First-principles data

| Crystal | Case | Theory | Remark | Polar cation–anion offset (out of plane, cation plane no. 2) [angstrom] | Polar cation–anion offset (out of plane, cation plane no. 3) [angstrom] | Polar cation–anion offset (out of plane, cation plane no. 4) [angstrom] | Polar cation–anion offset (out of plane, cation plane no. 5) [angstrom] | Polar cation–anion offset (out of plane, cation plane no. 6) [angstrom] | Polar cation–anion offset (out of plane, cation plane no. 7) [angstrom] |
|---|---|---|---|---|---|---|---|---|---|
| zero-bias MIM junction of FE HfO₂(001) (Pca2_1) with W(110) on both sides | 8 cation planes thick, bcc W strained to fit the film, abrupt single-domain model, polarization counted from cubic fluorite, planes counted from the interface that the polarization points away from | r2SCAN+rVV10 | not checked against measurements | 0.29 | 0.30 | 0.30 | 0.31 | 0.31 | 0.31 |